We ran DFT-r2SCAN on YTaO4 in I4_1/amd, #141 and found that its me* is 0.63 m_0.
We ran optPBE-vdW on Cs2NiPdC4N4Br2 in I4/mmm, #139 (remark: doubtful) and found that its me* is 0.88 m_0.
When In7GaS8 in Cm, #8 is calculated with rev-vdW-DF2, the me* is 0.13 m_0.
We ran WC on ThTlAuS3 in Cmcm, #63 and found that its me* is 0.49 m_0.
When MgLaCuP2 in P3m1, #156 is calculated with vdW-DF2, the me* is 0.56 m_0.
We ran rev-vdW-DF2 on a two-dimensional (2D) nanosheet of Sb4S3Se3 in Pmc2_1, #26 (2 layers) and found that its me* is 0.28 m_0.
When CsKO8BrCl in R3m is calculated with DFT-PBEsol, the me* is 1.14 m_0.
We ran DFT-r2SCAN on Al2AsSb in Fdd2, #43 (remark: doubtful) and found that its me* is 0.33 m_0.
We ran DFT-r2SCAN on fluorite-type MgF2 and found that its me* is 0.50 m_0.
When SrTeO4 in P2/c, #13 is calculated with DFT-HSE06, the me* is 0.52 m_0.
When Zn2PAt in I-42d, #122 is calculated with mBEEF, the me* is 0.12 m_0.
When Ca2ScTaO6 in Fm-3m, #225 is calculated with HLE16, the me* is 0.69 m_0.
We ran rVV10 on a sheet of WTe2 in P-6m2 (2 layers) and found that its me* is 0.32 m_0.
When ZnSnP2 in Fdd2, #43 is calculated with rSCAN, the me* is 0.10 m_0.
We ran DFT-r2SCAN on BeNaAgSnSe4 in I-4, #82 and found that its me* is 0.17 m_0.
We ran DFT-r2SCAN on Sc2GaAlAs4 in Amm2, #38 and found that its me* is 0.41 m_0.